{"formula": "NbWPt₂Te₈", "sg": "#25", "xc": "r²SCAN+rVV10", "mass per unit volume [g/cm3]": 8.905, "avg. NN distance rNN [angstrom]": 2.724, "a [angstrom]": 3.727, "lattice constant b [angstrom]": 13.04, "cell length c [angstrom]": 6.475, "avg. NN distance at the Pt site (6 neighbors) [angstrom]": 2.690}
{"formula": "Pb2Ga2O5", "sg": "Immm", "xc": "r²SCAN", "mass per unit volume [g/cm3]": 5.430, "avg. NN distance rNN [angstrom]": 1.924, "a [angstrom]": 4.014, "lattice constant b [angstrom]": 6.109, "cell length c [angstrom]": 15.81, "avg. NN distance at the Ga site (3 neighbors) [angstrom]": 1.772}
{"formula": "Zr₃Ru₃Si₂Ge", "sg": "#174", "xc": "r²SCAN", "mass per unit volume [g/cm3]": 8.109, "avg. NN distance rNN [angstrom]": 2.579}
{"formula": "Zn₂GeSn₃O₆", "sg": "#8", "xc": "HSE06", "mass per unit volume [g/cm3]": 5.479, "avg. NN distance rNN [angstrom]": 2.079, "a [angstrom]": 15.20, "lattice constant b [angstrom]": 5.323, "cell length c [angstrom]": 5.118, "β angle of the conventional unit cell [°]": 106.3}